First-principles data

Formula; Symmetry; Functional; Remark; Result
tetragonal HfMnSb2Ti4; I4/mcm, #140; r²SCAN; the magnetic order is undecided; magnetic moment per atom 0.06 μB/atom
CsKCo2O4; P1; r²SCAN; -; "mass density 4.43 g cm⁻³; ΔE vs. competing phases 58 meV atom⁻¹; atomisation energy per atom 4.20 eV per atom"
scheelite-type lead(II) molybdate; -; r²SCANh; -; magnetic moment per atom 0.00 μB/atom
hexagonal Cl3Gd3O6W; P6_3/m, #176; r²SCAN; -; cell volume per atom 14.7 A^3/atom
Ca2MgP2; Pnma; G0W0@r²SCAN; -; theoretical direct–fundamental quasiparticle gap difference (G₀W₀, electron–hole interaction neglected) 0.00 eV
monoclinic Li2Si2O5 (lithium disilicate); P2/c, #13; r²SCAN; -; theoretical band gap 5.92 eV
orthorhombic CsMo2O8Tm; Pccm, #49; r²SCAN; -; "mass density 5.44 g cm⁻³; ΔE vs. competing phases -44 meV atom⁻¹"
monoclinic Fe3Ge8Te8; Cm, #8; r²SCAN; -; "mass density 6.05 g cm⁻³; ΔE vs. competing phases 85 meV atom⁻¹; atomisation energy per atom 3.32 eV per atom; density of states at the Fermi level 0.13 per eV per atom"